Calculated properties

HBiSe2O6 [Cmc2_1], sheet, 1L; PBEsol+D3(BJ) (remark: doubtful: it includes the strain energy of another functional's geometry); ΔEf: -0.78 eV atom⁻¹
Cu2SnCl6 [R3]; rVV10; ΔEf: -0.89 eV atom⁻¹
VCo5 [Cmmm]; r2SCAN (remark: doubtful: it includes the strain energy of another functional's geometry); ΔEf: -0.01 eV atom⁻¹
ZrSnSSe3 [Pm]; rev-vdW-DF2; ΔEf: -0.88 eV atom⁻¹
Sc2NiAg [P4/mmm]; PET-OMat-S (machine-learned potential); ΔEf: -0.40 eV atom⁻¹
Nb3W2Mo2 [R-3m]; r2SCAN; ΔEf: -0.09 eV atom⁻¹
TaTiNi10 [C2/m]; HSE06; ΔEf: -0.15 eV atom⁻¹
Pb3Hg3SeTe2S3 [Cm]; PET-OMAD-S (machine-learned potential); ΔEf: -0.21 eV atom⁻¹
GaBNP [C2/m]; MS1 (remark: doubtful: it includes the strain energy of another functional's geometry); ΔEf: -0.30 eV atom⁻¹
InGa2Al2Sb5 [Cm]; r2SCAN+SOC (remark: doubtful: it includes the strain energy of another functional's geometry); ΔEf: -0.24 eV atom⁻¹
VSnS4 [P2_1/c]; OFR2 (remark: doubtful: it includes the strain energy of another functional's geometry); ΔEf: -0.56 eV atom⁻¹
HfFe5 [F-43m]; PBEsol; ΔEf: -0.16 eV atom⁻¹
Mg3Ga [Pm-3m]; optB86b-vdW (remark: doubtful: it includes the strain energy of another functional's geometry); ΔEf: -0.08 eV atom⁻¹
BaCu2P2 [I4/mmm]; r2SCAN+SOC (remark: doubtful: it includes the strain energy of another functional's geometry); ΔEf: -0.64 eV atom⁻¹
Sr2PdZn [R3m]; vdW-DF3-opt2 (remark: doubtful: it includes the strain energy of another functional's geometry); ΔEf: -0.47 eV atom⁻¹
Mg6STeSe4 [C2/m]; PET-OMat-S (machine-learned potential); ΔEf: -1.17 eV atom⁻¹